Fe2AsS3 [Pm] / r2SCAN / maximum local moment m_max 1.00 μB / J_s 0.00 T / magnitude of the spin polarisation of the Fermi-level density of states 0.0 % / FM stabilisation energy against the most favourable competing order -6 meV per magnetic atom
CoBr3 [Cmc21] / r2SCAN / maximum local moment m_max 2.68 μB / J_s 0.00 T / FM stabilisation energy against the most favourable competing order -12.9 meV per magnetic atom
VKHCl2 [Cmcm] / r2SCAN+rVV10 / maximum local moment m_max 1.79 μB / J_s 0.00 T / FM stabilisation energy against the most favourable competing order -281 meV per magnetic atom
ZnCoMnGe [F-43m] / r2SCAN / maximum local moment m_max 3.36 μB / J_s 0.93 T / magnitude of the spin polarisation of the Fermi-level density of states 50 % / FM stabilisation energy against the most favourable competing order 86 meV per magnetic atom
UCrBa2O6 [Fm-3m] / r2SCAN / maximum local moment m_max 2.41 μB / J_s 0.00 T / FM stabilisation energy against the most favourable competing order -2 meV per magnetic atom
YbB2C2 [P4/mbm] / r2SCAN / maximum local moment m_max 0.32 μB / J_s 0.08 T / magnitude of the spin polarisation of the Fermi-level density of states 90 % / FM stabilisation energy against the most favourable competing order 0.0 meV per magnetic atom
WLiF4 [Cmmm] / r2SCAN+U / maximum local moment m_max 1.48 μB / J_s 0.48 T / FM stabilisation energy against the most favourable competing order 1 meV per magnetic atom
Ti3SbN [Pm-3m] / r2SCAN / maximum local moment m_max 0.57 μB / J_s 0.46 T / magnitude of the spin polarisation of the Fermi-level density of states 7 % / FM stabilisation energy against the most favourable competing order 22 meV per magnetic atom
NiSr2LiO6 [R-3m] / r2SCAN+U (remark: the magnetic order is undecided) / maximum local moment m_max 0.49 μB / J_s 0.31 T / magnitude of the spin polarisation of the Fermi-level density of states 100 % / FM stabilisation energy against the most favourable competing order 6 meV per magnetic atom
ZrFeRh2 [Fm-3m] / r2SCAN / maximum local moment m_max 3.40 μB / J_s 0.76 T / magnitude of the spin polarisation of the Fermi-level density of states 65 % / FM stabilisation energy against the most favourable competing order 18.1 meV per magnetic atom
InNiMg7Ce [Immm] / r2SCAN / maximum local moment m_max 0.90 μB / J_s 0.05 T / magnitude of the spin polarisation of the Fermi-level density of states 19 %
VHfNaSe4 [Cm] / r2SCAN+rVV10 / maximum local moment m_max 1.81 μB / J_s 0.00 T / FM stabilisation energy against the most favourable competing order -4 meV per magnetic atom